Na2LaO6I (R-3), -1% biaxial strain in the (11-20) plane by r²SCAN => energy difference ΔE with respect to the unstrained lattice 1.577 meV/atom, mean in-plane stress σ∥ (positive = tensile) -1.856 GPa
K3F2Br (Immm), +4.5% uniaxial strain along [100] by GGA-PBEsol => energy difference ΔE with respect to the unstrained lattice 3.128 meV/atom, uniaxial tensile stress (negative in compression) 0.876 GPa
B1 CaO, shear strain of +3.6% between the [110] and [001] directions by r2SCAN-L => energy difference ΔE with respect to the unstrained lattice 4.418 meV/atom, shear stress σs 2.858 GPa
AgCu2PS4 (Pmn21), -1.6% biaxial strain in the (001) plane by PBEsol+D3 => energy difference ΔE with respect to the unstrained lattice 4.285 meV/atom, mean in-plane stress σ∥ (positive = tensile) -2.466 GPa
hexagonal RbScO2 (P63/mmc, No. 194), uniaxial strain ∥ [1-100]: -2% by PET-OMAD-S (machine-learned potential) => energy difference ΔE with respect to the unstrained lattice 3.483 meV/atom, uniaxial tensile stress (negative in compression) -3.925 GPa
orthorhombic VCrPt4 (Pmmm, No. 47), uniaxial strain ∥ [010]: -3% by SevenNet-l3i5 (machine-learned potential) => energy difference ΔE with respect to the unstrained lattice 2.156 meV/atom, uniaxial tensile stress (negative in compression) -1.348 GPa
orthorhombic CuSi2P3 (Imm2, No. 44), -3% (100) biaxial strain by PET-OMAD-S (machine-learned potential) => energy difference ΔE with respect to the unstrained lattice 16.91 meV/atom, mean in-plane stress σ∥ (positive = tensile) -5.221 GPa
tetragonal Cd3SnSe4 (I-42m, No. 121), uniaxial strain ∥ [100]: +1% by LDA => energy difference ΔE with respect to the unstrained lattice 0.139 meV/atom, uniaxial tensile stress (negative in compression) 0.155 GPa
tetragonal YSc2InN4 (I4/mmm, No. 139), uniaxial strain ∥ [110]: +2% by GGA-PBEsol => energy difference ΔE with respect to the unstrained lattice 4.447 meV/atom, uniaxial tensile stress (negative in compression) 5.726 GPa
tetragonal ordered Hg0.2Zn0.8Te (I-4m2, No. 119), shear strain of +3.6% between the [100] and [001] directions by GGA-PBEsol => energy difference ΔE with respect to the unstrained lattice 3.415 meV/atom, shear stress σs 1.042 GPa
β-cristobalite SiO2 (I-42d, No. 122), +3% (100) biaxial strain by GGA-PBEsol => energy difference ΔE with respect to the unstrained lattice 7.696 meV/atom, mean in-plane stress σ∥ (positive = tensile) 2.760 GPa
monoclinic Cu2ZnSiS2Te2 (C2, No. 5), +1.5% (001) biaxial strain by PET-MAD-S 1.6 (machine-learned potential) => energy difference ΔE with respect to the unstrained lattice 3.129 meV/atom, mean in-plane stress σ∥ (positive = tensile) 1.503 GPa
monoclinic ZnTeO4 (P2/c, No. 13), +3.6% (010) biaxial strain by r²SCAN => energy difference ΔE with respect to the unstrained lattice 23.65 meV/atom, mean in-plane stress σ∥ (positive = tensile) 9.089 GPa
galena (PbS), +2% (111) biaxial strain by WC => energy difference ΔE with respect to the unstrained lattice 5.340 meV/atom, mean in-plane stress σ∥ (positive = tensile) 1.621 GPa
rhombohedral MgCd2Zn2O5 (R3m, No. 160), +1% (10-10) biaxial strain by GGA-PBEsol => energy difference ΔE with respect to the unstrained lattice 1.315 meV/atom, mean in-plane stress σ∥ (positive = tensile) 1.573 GPa
tetragonal Ba2ScO3F (P4/nmm, No. 129), under uniaxial strain of -2.4% in the [001] direction, other dimensions fixed by r²SCAN => energy difference ΔE with respect to the unstrained lattice 4.406 meV/atom, uniaxial tensile stress (negative in compression) -3.677 GPa